| Formula | System | Method | Remark | Result |
|---|---|---|---|---|
| cleavage of the Si–O bond by aqueous OH⁻ in the SiF<sub>3</sub>-OSiH<sub>3</sub> cluster model of SiO<sub>2</sub> | associative pathway, 4 additional explicit waters, etchant concentration 1 mol/L | ωB97M-V/SMD//B3LYP-D4 | this method missed its lab check; no saddle was found, so a constrained structure stands in for it | TS1 electronic energy relative to infinitely separated reactants (Si-O bond forming, H transferring) -26.1 kJ mol⁻¹ |
| cleavage of the Si–O bond by aqueous NH<sub>2</sub>O⁻ in the Si(OSiH<sub>3</sub>)<sub>3</sub>-OH cluster model of SiO<sub>2</sub> | associative pathway, 3 additional explicit waters, etchant concentration 1 mol/L | ωB97M-V/SMD//B3LYP-D4 | this method missed its lab check | TS1 electronic energy relative to infinitely separated reactants (Si-O bond forming, H transferring) -64.5 kJ mol⁻¹; electronic energy change on forming the intermediate adduct from the isolated reactants -92.3 kJ mol⁻¹; ΔE<sub>elec</sub> of the Si–O bond-breaking transition state TS2 vs. separated reactants -23.0 kJ mol⁻¹; ΔE<sub>el</sub>(separated reactants → product complex) -29.9 kJ mol⁻¹ |